Relaxed structures from a DFT study of these cases:
- C on O's site with added H near the interface of amorphous Al2O3 on amorphous InGaZnO4
- C on O's site near the interface of amorphous Al2O3 on amorphous InGaZnO4

They can include metastable forms and reference structures, such as a clean host or a free molecule. Learned potentials proposed many of the starting structures, and made any amorphous part.

A periodic cell (Al52CGa20HIn20O157Zn20, charge +1), relaxed in r2SCAN:
271
Lattice="11 0 0 0 11 0 0 0 25.6374" pbc="T T T"
O 7.607 9.413 0.244
Ga 8.283 3.64 0.328
O 0.307 9.91 0.297
In 2.565 3.904 0.431
Zn 6.942 0.192 0.557
Zn 3.556 0.399 0.567
O 5.72 7.157 0.684
Ga 5.702 5.254 1.033
In 9.465 9.002 1.046
O 9.033 5.203 1.058
In 10.981 6.091 1.077
In 3.563 7.417 1.085
O 1.395 7.678 1.116
O 5.877 3.056 1.211
O 3.861 5.305 1.269
O 3.125 2.115 1.454
O 3.41 9.674 1.471
O 9.027 2.548 1.657
Zn 10.908 2.92 1.677
O 0.498 1.003 1.823
Zn 1.538 9.575 1.882
O 0.975 4.465 2.12
O 5.889 0.077 2.311
O 9.765 7.422 2.497
O 8.934 10.468 2.496
Ga 5.716 1.903 2.579
O 6.463 5.417 2.769
Zn 8.566 5.675 2.927
Ga 10.488 0.225 3.144
Ga 2.533 1.826 3.13
O 4.309 7.594 3.107
In 4.279 9.74 3.401
O 0.471 9.64 3.525
Zn 8.78 2.704 3.563
O 2.747 0.149 3.779
O 4.357 2.488 3.763
O 1.277 6.702 3.781
O 7.083 1.79 3.898
Zn 5.05 4.529 3.917
Ga 1.466 4.827 3.914
Ga 10.878 7.867 3.931
In 7.454 10.645 3.974
In 6.146 7.144 4.085
O 1.508 2.871 4.182
O 9.393 4.379 4.23
O 10.056 1.37 4.514
O 3.305 5.049 4.485
O 6.002 9.262 4.536
Zn 3.064 7.03 4.602
O 8.051 6.866 4.85
Zn 1.739 10.146 5.104
C 4.394 2.119 5.236
H 4.056 1.092 5.33
O 6.424 4.207 5.301
O 3.188 8.871 5.255
Ga 6.265 2.389 5.606
Zn 0.122 2.951 5.636
O 10.7 8.027 5.726
O 8.527 10.069 5.671
O 0.983 4.751 5.804
In 8.344 4.982 5.913
O 5.166 6.669 5.941
In 2.963 3.566 6.129
In 9.671 0.59 6.521
O 7.505 1.503 6.564
In 8.77 8.144 6.583
In 4.864 8.594 6.589
O 0.668 10.616 6.646
Zn 0.34 6.326 6.661
O 4.844 10.615 7.118
O 1.556 2.467 7.243
O 9.905 2.662 7.157
Zn 5.641 5.299 7.32
O 9.447 6.179 7.316
O 1.648 7.439 7.553
O 6.983 8.65 7.618
Ga 0.763 9.032 7.688
O 4.201 4.04 7.765
O 7.421 4.437 7.75
In 6.842 10.84 7.769
Zn 1.716 0.729 8.016
O 10.085 8.806 8.424
O 8.794 0.327 8.46
In 8.119 2.563 8.482
O 4.305 8.39 8.705
O 6.142 1.84 8.84
Ga 4.488 2.6 8.845
In 0.291 3.124 8.847
Ga 4.118 10.279 8.827
O 2.083 9.872 8.919
Zn 8.53 5.525 8.978
O 3.457 1.06 9.152
O 5.861 6.081 9.211
Zn 2.515 7.472 9.224
O 0.44 1.091 9.62
In 6.314 8.117 9.586
O 9.45 3.866 9.663
O 5.89 10.269 9.759
O 1.672 4.075 10.032
Ga 9.978 7.93 10.051
O 8.271 7.091 10.184
In 9.713 0.241 10.397
Ga 4.754 5.312 10.421
O 0.483 6.99 10.377
O 4.441 3.501 10.5
Zn 2.138 0.043 10.581
Zn 6.306 1.042 10.649
O 8.139 1.634 10.63
O 3.3 6.53 10.667
Ga 2.742 3.169 11.268
O 9.793 9.367 11.261
In 1.074 5.467 11.626
In 9.159 3.041 11.721
O 2.272 1.512 11.805
O 3.117 9.657 11.759
Zn 7.562 6.386 11.984
Ga 4.222 7.471 11.991
O 5.716 8.579 12.032
O 5.459 5.958 12.07
O 5.261 1.211 12.218
O 10.988 3.679 12.29
O 8.117 4.659 12.449
O 10.131 1.024 12.52
Zn 4.835 10.374 12.453
O 2.744 4.44 12.578
Ga 0.904 1.324 12.994
Ga 9.756 8.989 13.068
O 8.219 7.865 13.181
Ga 2.184 9.178 13.313
O 0.478 8.32 13.441
Zn 4.342 4.86 13.466
O 3.189 7.484 13.451
O 0.391 5.693 13.639
Ga 5.957 2.015 13.675
O 7.816 2.215 13.721
Ga 6.611 8.52 13.784
O 1.428 10.807 13.912
O 5.868 3.824 13.992
Al 0.019 4.045 14.1
Al 7.715 4.116 14.077
O 6.185 10.268 14.091
O 0.831 2.482 14.363
O 9.454 10.011 14.557
Al 0.558 7.034 14.672
In 9.306 1.119 14.771
O 9.382 3.827 14.862
O 7.419 5.644 15.037
O 3.066 9.3 15.082
O 5.677 7.672 15.229
O 4.096 5.758 15.298
Al 3.599 7.576 15.299
O 5.314 1.507 15.378
Al 1.896 10.498 15.636
O 1.94 6.815 15.691
O 10.143 7.303 15.658
Al 6.155 10.983 15.703
O 3.044 3.445 15.78
Al 5.786 5.774 15.834
O 0.646 4.31 16.02
Al 1.373 2.559 16.079
Al 2.421 5.094 16.051
Al 8.574 6.557 16.088
Al 9.771 9.055 16.051
O 7.814 0.349 16.219
O 2.233 1.049 16.296
O 8.122 8.334 16.332
Al 4.567 2.813 16.395
O 0.418 9.727 16.36
O 10.488 1.905 16.495
Al 9.756 3.6 16.676
O 5.699 4.173 16.762
O 5.483 9.803 16.813
Al 6.469 8.283 16.943
O 8.023 2.844 17.239
O 8.886 5.18 17.194
O 3.917 7.698 17.275
O 6.642 6.452 17.357
Al 7.235 4.359 17.621
O 2.688 10.204 17.684
Al 7.873 1.184 17.776
O 2.483 5.245 17.823
Al 4.139 9.343 17.849
O 4.27 1.992 17.916
O 1.511 2.624 18.039
Al 2.611 1.095 18.13
Al 0.947 9.616 18.066
Al 2.702 6.902 18.329
O 10.29 3.551 18.483
O 1.348 7.983 18.548
O 10.156 9.126 18.549
O 6.454 0.564 18.634
Al 10.852 1.82 18.626
Al 1.132 4.338 18.643
O 6.713 8.535 18.719
O 0.838 0.237 18.816
O 9.289 0.849 18.763
O 0.098 5.782 18.885
Al 9.432 5.083 19.2
Al 7.181 6.825 19.156
O 7.437 4.781 19.325
O 8.92 6.871 19.325
Al 10.675 7.474 19.274
Al 5.097 1.552 19.455
O 4.516 9.367 19.629
Al 9.452 10.331 19.649
Al 6.351 10 19.788
O 3.315 0.925 19.867
O 3.439 6.749 19.931
O 1.864 4.254 20.335
O 0.422 1.939 20.422
O 5.984 2.823 20.441
O 5.934 6.415 20.36
O 7.966 10.194 20.499
Al 0.944 0.217 20.698
Al 4.818 7.783 20.734
Al 6.146 4.644 20.787
O 2.053 9.776 20.846
O 5.542 0.378 20.866
O 9.751 4.729 20.921
Al 3.731 10.51 20.92
O 0.095 7.497 21.004
Al 2.939 5.483 21.054
O 10.421 10.378 21.077
Al 1.286 2.998 21.462
O 6.17 8.805 21.454
O 4.372 4.583 21.626
Al 6.6 1.663 21.794
Al 0.04 5.788 21.797
Al 1.658 8.18 21.776
O 3.597 8.204 22.017
O 1.802 6.27 22.149
Al 7.59 9.603 22.118
O 8.275 2.318 22.217
O 7.19 4.833 22.303
Al 8.883 4.173 22.374
O 0.975 0.506 22.503
O 2.69 2.465 22.483
O 0.382 3.935 22.617
O 3.849 10.92 22.737
Al 4.155 3.362 22.896
Al 10.606 10.244 22.863
O 6.993 0.087 22.989
O 9.051 9.051 22.974
O 5.619 2.384 23.11
O 9.782 5.917 23.086
Al 2.453 0.856 23.275
O 0.781 8.888 23.279
O 5.038 6.394 23.647
Al 4.15 7.861 23.637
Al 6.59 5.707 23.729
Al 9.273 7.441 23.748
Al 5.348 10.779 23.683
Al 8.709 1.686 23.835
O 9.998 0.495 24.192
O 9.288 3.501 24.197
O 7.591 7.111 24.219
O 5.377 9.084 24.234
Al 0.07 3.891 24.316
O 4.077 3.444 24.663
O 2.831 7.994 24.756
O 2.115 0.51 24.924
Al 5.703 2.59 25.018
Al 1.072 8.399 25.008
O 6.676 4.53 25.121
O 1.019 5.108 25.138
O 5.209 0.747 25.183
O 7.509 1.894 25.152
O 10.295 7.651 25.192
Al 6.561 8.18 25.207
O 0.523 2.554 25.38
Al 0.445 0.731 25.534

A periodic cell (Al52CGa20HIn20O157Zn20, charge +1), relaxed in r2SCAN:
271
Lattice="11 0 0 0 11 0 0 0 25.6374" pbc="T T T"
Ga 8.278 3.675 0.319
O 7.637 9.416 0.258
O 0.335 9.897 0.298
In 2.584 3.917 0.442
Zn 6.947 0.195 0.563
Zn 3.556 0.437 0.644
O 5.764 7.146 0.763
Ga 5.68 5.214 1.059
O 9.029 5.213 1.12
In 10.981 6.106 1.086
O 1.408 7.696 1.147
In 9.492 9.009 1.064
O 5.894 3.052 1.194
In 3.597 7.5 1.17
O 3.842 5.348 1.289
O 3.052 2.148 1.507
O 9.047 2.549 1.587
Zn 10.947 2.896 1.634
O 3.481 9.75 1.614
O 0.409 0.985 1.741
Zn 1.604 9.634 1.907
O 0.942 4.466 2.171
O 5.949 0.105 2.305
O 9.791 7.416 2.521
Ga 5.755 1.93 2.606
O 8.958 10.405 2.578
O 6.436 5.313 2.808
Zn 8.592 5.676 2.993
Ga 10.528 0.206 3.119
O 4.275 7.704 3.175
Ga 2.78 1.95 3.289
Zn 8.736 2.663 3.451
O 0.509 9.646 3.547
In 4.349 9.962 3.639
O 2.61 0.227 3.796
O 4.505 2.551 3.805
O 1.366 6.775 3.787
O 7.135 1.756 3.925
Ga 1.549 4.925 3.872
Ga 10.933 7.889 3.91
Zn 5.065 4.432 4.012
In 6.114 7.077 3.979
In 7.436 10.623 4
O 1.663 2.959 4.332
O 9.385 4.262 4.281
O 10.121 1.406 4.443
O 6.161 9.09 4.541
O 3.325 5.08 4.568
Zn 3.113 7.103 4.665
O 8.011 6.649 4.809
Zn 1.735 10.184 5.157
Zn 10.857 3.218 5.299
O 6.336 3.96 5.445
O 3.224 8.942 5.388
Ga 6.146 2.108 5.611
C 4.933 0.564 5.728
O 10.649 8.025 5.694
H 3.877 0.833 5.838
O 0.911 4.857 5.772
O 8.529 10.109 5.795
O 5.15 6.615 5.883
In 8.264 4.778 5.979
In 2.695 3.712 6.153
In 9.789 0.761 6.448
In 8.702 7.986 6.431
O 7.624 1.543 6.622
In 4.948 8.54 6.557
Zn 0.304 6.381 6.725
O 0.647 10.62 6.7
O 5.256 10.684 6.906
O 9.944 2.864 7.025
Zn 5.599 5.235 7.248
O 9.412 6.086 7.257
O 1.701 2.412 7.378
O 4.271 3.799 7.437
O 6.95 8.486 7.535
O 1.553 7.528 7.608
In 7.34 10.615 7.623
Ga 0.52 9.04 7.749
O 7.344 4.464 7.884
Zn 1.634 0.646 8.144
O 9.805 8.727 8.356
O 9.063 0.446 8.453
In 8.067 2.55 8.497
O 4.293 8.772 8.637
In 0.273 3.2 8.745
Ga 4.654 10.583 8.745
Ga 4.453 2.585 8.765
O 6.078 1.791 8.898
Zn 8.608 5.52 8.977
O 5.464 6.189 9.039
O 3.491 0.928 9.081
Zn 2.509 7.901 9.233
O 1.593 9.752 9.202
In 6.271 8.062 9.545
O 9.437 3.85 9.634
O 6.297 10.257 9.619
O 0.476 1.273 9.673
O 1.613 4.173 9.973
Ga 9.775 7.962 10.043
O 8.091 7.053 10.159
O 4.287 3.568 10.33
In 9.836 0.3 10.445
Ga 4.498 5.404 10.362
O 0.131 6.869 10.37
O 8.2 1.641 10.63
O 3.148 6.751 10.632
Zn 2.229 10.949 10.613
Zn 6.404 1.036 10.685
Ga 2.625 3.19 11.189
O 9.682 9.397 11.25
In 1.031 5.534 11.59
In 9.196 3.092 11.685
O 2.312 1.498 11.767
O 3.182 9.626 11.831
O 5.364 6.007 11.95
Zn 7.449 6.36 11.967
Ga 4.164 7.593 11.964
O 5.726 8.619 12.013
O 5.299 1.21 12.204
O 0.024 3.691 12.272
O 2.778 4.518 12.437
O 8.116 4.671 12.433
O 10.177 1.047 12.561
Zn 4.852 10.401 12.571
Ga 0.962 1.33 13.004
Ga 9.735 8.956 13.047
O 8.203 7.828 13.163
Zn 4.329 4.91 13.424
O 0.475 8.317 13.428
Ga 2.182 9.169 13.363
O 3.199 7.478 13.473
O 0.452 5.689 13.642
Ga 5.956 2.053 13.67
O 7.812 2.23 13.729
Ga 6.617 8.513 13.779
O 5.863 3.866 13.945
O 1.462 10.815 13.935
Al 0.054 4.047 14.082
Al 7.736 4.123 14.064
O 6.194 10.262 14.112
O 0.952 2.536 14.33
O 9.45 9.995 14.528
In 9.308 1.111 14.749
Al 0.573 7.031 14.675
O 9.414 3.839 14.833
O 7.43 5.64 15.032
O 3.079 9.298 15.104
O 5.685 7.67 15.225
O 4.104 5.754 15.295
Al 3.615 7.571 15.313
O 5.324 1.518 15.369
O 10.146 7.302 15.64
O 1.948 6.822 15.707
Al 1.916 10.497 15.676
Al 6.167 10.994 15.719
O 3.059 3.454 15.8
Al 5.798 5.764 15.828
O 0.655 4.311 16.036
Al 9.774 9.054 16.022
Al 1.391 2.562 16.076
Al 2.429 5.099 16.063
Al 8.579 6.554 16.09
O 7.832 0.342 16.217
O 2.256 1.057 16.306
O 8.131 8.335 16.326
O 10.51 1.906 16.43
Al 4.576 2.813 16.406
O 0.413 9.731 16.367
Al 9.787 3.6 16.657
O 5.722 4.165 16.754
O 5.489 9.805 16.817
Al 6.479 8.284 16.945
O 8.049 2.835 17.223
O 8.904 5.172 17.184
O 6.66 6.452 17.347
O 3.935 7.694 17.284
Al 7.26 4.347 17.615
O 2.689 10.194 17.674
Al 7.9 1.18 17.776
O 2.5 5.246 17.834
O 4.287 1.985 17.923
Al 4.146 9.341 17.858
O 1.518 2.619 18.049
Al 2.622 1.095 18.143
Al 0.942 9.612 18.08
Al 2.716 6.902 18.341
O 10.3 3.538 18.48
O 1.357 7.977 18.548
O 6.479 0.564 18.632
Al 1.149 4.338 18.649
O 10.173 9.124 18.583
Al 10.877 1.823 18.672
O 6.729 8.532 18.719
O 0.859 0.236 18.832
O 9.317 0.848 18.765
O 0.109 5.773 18.892
Al 9.444 5.073 19.207
Al 7.193 6.819 19.154
O 7.45 4.772 19.32
O 8.932 6.862 19.323
Al 10.687 7.467 19.287
Al 5.118 1.548 19.461
O 4.528 9.362 19.635
Al 9.468 10.333 19.67
Al 6.368 9.993 19.796
O 3.329 0.919 19.872
O 3.446 6.753 19.944
O 1.885 4.251 20.34
O 0.444 1.935 20.449
O 5.997 2.819 20.45
O 5.942 6.408 20.355
O 7.979 10.197 20.513
Al 0.97 0.208 20.722
Al 6.155 4.639 20.794
Al 4.83 7.778 20.75
O 5.555 0.372 20.862
O 9.759 4.722 20.93
O 2.076 9.764 20.857
Al 3.752 10.509 20.931
O 0.112 7.488 21.014
Al 2.951 5.484 21.066
O 10.439 10.382 21.095
Al 1.314 3.001 21.479
O 6.187 8.796 21.454
O 4.385 4.587 21.637
Al 6.607 1.653 21.811
Al 0.053 5.783 21.811
Al 1.677 8.172 21.796
O 3.617 8.189 22.045
Al 7.598 9.6 22.133
O 8.284 2.317 22.228
O 1.816 6.266 22.165
O 7.195 4.842 22.31
Al 8.883 4.176 22.382
O 1.007 0.489 22.524
O 2.711 2.46 22.498
O 0.412 3.954 22.622
O 3.871 10.911 22.746
Al 4.169 3.369 22.912
Al 10.624 10.234 22.88
O 6.984 0.077 22.994
O 9.064 9.048 22.982
O 5.628 2.389 23.116
O 9.789 5.919 23.094
Al 2.481 0.85 23.3
O 0.798 8.872 23.296
Al 6.601 5.713 23.744
O 5.043 6.386 23.687
Al 4.164 7.857 23.674
Al 5.354 10.761 23.716
Al 8.73 1.694 23.847
Al 9.284 7.442 23.765
O 10.013 0.493 24.192
O 9.303 3.514 24.2
O 7.603 7.112 24.239
Al 0.088 3.902 24.317
O 5.404 9.069 24.266
O 4.093 3.452 24.678
O 2.866 8.034 24.81
O 2.147 0.503 24.949
Al 5.715 2.571 25.021
Al 1.098 8.405 25.04
O 7.513 1.889 25.137
O 6.694 4.544 25.131
O 5.199 0.747 25.196
O 1.02 5.113 25.168
O 10.306 7.645 25.209
O 0.56 2.555 25.345
Al 6.583 8.168 25.258
Al 0.458 0.723 25.523

A periodic cell (Al52CGa20HIn20O157Zn20, charge +1), relaxed in r2SCAN:
271
Lattice="11 0 0 0 11 0 0 0 25.6374" pbc="T T T"
Ga 8.253 3.653 0.334
O 7.587 9.404 0.269
O 0.297 9.883 0.253
In 2.549 3.883 0.441
Zn 6.899 0.185 0.562
Zn 3.518 0.469 0.62
O 5.713 7.136 0.72
In 9.459 8.998 1.028
Ga 5.671 5.217 1.064
O 8.992 5.21 1.115
In 10.942 6.089 1.08
In 3.548 7.425 1.101
O 1.379 7.669 1.108
O 5.893 3.049 1.206
O 3.825 5.306 1.285
O 3.386 9.723 1.495
O 3.053 2.141 1.551
O 9.006 2.55 1.642
O 0.401 0.97 1.731
Zn 10.91 2.884 1.66
Zn 1.52 9.58 1.837
O 0.91 4.463 2.176
O 5.88 0.098 2.315
O 9.791 7.439 2.507
Ga 5.713 1.932 2.615
O 8.954 10.394 2.561
O 6.421 5.387 2.809
Zn 8.546 5.702 2.981
Ga 10.508 0.22 3.115
O 4.27 7.664 3.114
Ga 2.811 1.984 3.348
In 4.281 9.811 3.404
Zn 8.666 2.666 3.511
O 0.556 9.698 3.542
O 4.525 2.598 3.844
O 1.361 6.814 3.768
O 2.854 0.267 3.925
Ga 1.521 4.95 3.868
Ga 10.927 7.931 3.906
O 7.053 1.717 3.973
Zn 5.044 4.492 4.005
In 6.097 7.155 4.035
In 7.473 10.621 4.006
O 9.341 4.288 4.275
O 10.083 1.407 4.444
O 1.655 2.973 4.357
O 3.298 5.125 4.552
O 6.003 9.272 4.559
Zn 3.104 7.118 4.689
O 7.994 6.772 4.8
Zn 1.776 10.248 5.166
Zn 10.835 3.219 5.311
O 3.233 8.975 5.322
O 6.346 4.042 5.398
Ga 6.133 2.214 5.668
O 0.85 4.897 5.737
O 10.622 8.081 5.676
O 8.491 10.139 5.796
O 5.13 6.742 5.898
H 3.801 1.096 6.012
In 8.242 4.88 5.953
In 2.656 3.83 6.212
In 9.77 0.738 6.478
In 8.695 8.094 6.507
C 4.679 1.264 6.638
O 7.641 1.58 6.581
In 4.888 8.681 6.593
Zn 0.266 6.435 6.7
O 0.683 10.66 6.706
O 9.964 2.84 7.04
O 5.094 10.895 7.12
O 9.378 6.156 7.249
Zn 5.596 5.367 7.274
O 1.723 2.45 7.398
O 4.187 4.091 7.494
O 1.566 7.532 7.569
O 6.903 8.64 7.557
Ga 0.57 9.072 7.745
In 7.191 10.789 7.745
O 7.346 4.487 7.829
Zn 1.682 0.683 8.186
Ga 4.504 2.438 8.36
O 9.863 8.725 8.369
O 9.026 0.437 8.465
In 8.12 2.602 8.487
O 4.26 8.684 8.658
In 0.278 3.199 8.761
O 6.2 1.816 8.902
Zn 8.546 5.552 8.963
Ga 4.521 10.466 8.951
O 5.638 6.19 9.112
O 1.577 9.71 9.239
O 3.449 0.867 9.258
Zn 2.313 7.769 9.351
O 0.433 1.265 9.65
O 9.442 3.908 9.626
In 6.309 8.097 9.589
O 6.211 10.264 9.756
O 1.636 4.139 9.967
O 4.358 3.453 10.11
Ga 9.893 7.948 10.056
O 8.19 7.076 10.172
Ga 4.582 5.282 10.299
O 0.373 6.983 10.398
In 9.817 0.292 10.465
O 3.219 6.638 10.61
Zn 6.345 1.207 10.7
O 8.214 1.651 10.662
Zn 2.212 10.902 10.658
Ga 2.769 3.095 11.04
O 9.733 9.381 11.263
In 1.154 5.475 11.588
O 2.295 1.485 11.748
In 9.21 3.106 11.679
O 3.224 9.59 11.814
O 5.404 5.905 11.935
Zn 7.463 6.344 11.95
Ga 4.213 7.462 11.962
O 5.754 8.528 12.026
O 5.296 1.2 12.251
O 0.003 3.743 12.28
O 2.891 4.396 12.34
O 8.107 4.655 12.443
Zn 4.918 10.352 12.513
O 10.194 1.049 12.583
Ga 0.987 1.336 13.003
Ga 9.767 8.928 13.055
O 8.238 7.793 13.172
Ga 2.225 9.148 13.339
Zn 4.351 4.83 13.418
O 0.509 8.297 13.433
O 3.223 7.444 13.464
Ga 5.982 2.022 13.71
O 0.653 5.65 13.673
O 7.836 2.218 13.774
Ga 6.647 8.471 13.788
O 1.486 10.798 13.911
O 5.884 3.831 13.993
Al 0.072 4.053 14.08
Al 7.75 4.106 14.076
O 6.226 10.223 14.101
O 0.952 2.537 14.333
O 9.462 9.959 14.536
In 9.333 1.071 14.74
Al 0.629 7.021 14.679
O 9.437 3.89 14.838
O 7.43 5.619 15.045
O 3.097 9.275 15.094
O 5.695 7.64 15.229
O 4.107 5.724 15.282
Al 3.637 7.549 15.307
O 5.334 1.477 15.393
O 10.172 7.267 15.613
Al 1.925 10.476 15.648
Al 6.187 10.954 15.71
O 3.064 3.429 15.799
Al 5.795 5.731 15.832
O 1.976 6.825 15.753
Al 9.789 9.018 16.029
Al 1.394 2.546 16.076
O 0.665 4.295 16.075
Al 2.441 5.08 16.062
Al 8.611 6.518 16.064
O 7.846 0.31 16.218
O 2.246 1.032 16.3
O 8.148 8.284 16.33
O 10.507 1.894 16.423
Al 4.58 2.786 16.407
O 0.432 9.7 16.352
Al 9.794 3.592 16.652
O 5.715 4.139 16.768
O 5.509 9.774 16.814
Al 6.489 8.244 16.945
O 8.049 2.826 17.213
O 8.906 5.163 17.196
O 3.955 7.676 17.285
O 6.638 6.418 17.366
Al 7.256 4.338 17.615
O 2.701 10.178 17.676
Al 7.898 1.17 17.763
O 2.516 5.222 17.837
Al 4.159 9.324 17.846
O 4.277 1.962 17.924
O 1.517 2.594 18.048
Al 2.619 1.071 18.136
Al 0.954 9.594 18.064
Al 2.718 6.887 18.32
O 10.299 3.52 18.478
O 1.359 7.962 18.548
O 6.477 0.554 18.63
Al 1.144 4.322 18.622
O 10.167 9.104 18.551
Al 10.872 1.805 18.658
O 6.737 8.514 18.72
O 0.853 0.214 18.821
O 9.312 0.831 18.755
O 0.105 5.759 18.875
Al 9.442 5.057 19.196
Al 7.191 6.798 19.153
O 7.447 4.75 19.325
O 8.929 6.845 19.33
Al 10.682 7.449 19.27
Al 5.109 1.531 19.457
O 4.532 9.351 19.626
Al 9.46 10.31 19.647
Al 6.366 9.983 19.781
O 3.32 0.901 19.874
O 3.442 6.74 19.933
O 1.863 4.24 20.331
O 0.431 1.913 20.441
O 5.982 2.805 20.449
O 5.939 6.394 20.357
O 7.975 10.187 20.505
Al 0.96 0.19 20.705
Al 4.826 7.765 20.732
Al 6.147 4.625 20.785
O 2.066 9.749 20.846
O 5.551 0.358 20.863
O 9.757 4.704 20.921
Al 3.744 10.488 20.922
Al 2.941 5.468 21.046
O 0.102 7.472 20.999
O 10.431 10.355 21.075
Al 1.293 2.99 21.464
O 6.178 8.784 21.456
O 4.372 4.572 21.632
Al 6.592 1.648 21.804
Al 0.045 5.769 21.793
Al 1.666 8.156 21.768
O 3.607 8.188 22.021
Al 7.585 9.596 22.122
O 8.269 2.31 22.225
O 1.808 6.252 22.151
O 7.185 4.827 22.306
Al 8.875 4.165 22.372
O 0.986 0.468 22.513
O 2.69 2.45 22.487
O 0.393 3.932 22.622
O 3.853 10.903 22.74
Al 4.149 3.355 22.905
Al 10.608 10.221 22.859
O 6.976 0.073 22.998
O 9.046 9.042 22.978
O 5.613 2.38 23.117
O 9.778 5.903 23.081
Al 2.459 0.842 23.28
O 0.775 8.853 23.269
Al 4.148 7.848 23.644
Al 6.584 5.697 23.734
O 5.03 6.38 23.669
Al 9.263 7.427 23.74
Al 5.337 10.761 23.704
Al 8.704 1.686 23.842
O 9.994 0.492 24.182
O 9.28 3.504 24.207
O 7.585 7.1 24.23
Al 0.063 3.898 24.316
O 5.373 9.067 24.253
O 4.064 3.428 24.678
O 2.832 7.99 24.766
O 2.116 0.523 24.933
Al 5.7 2.577 25.018
Al 1.065 8.371 24.995
O 7.498 1.879 25.148
O 6.665 4.528 25.127
O 5.179 0.745 25.194
O 1 5.106 25.167
O 10.277 7.626 25.19
Al 6.551 8.157 25.23
O 0.532 2.561 25.365
Al 0.426 0.723 25.505
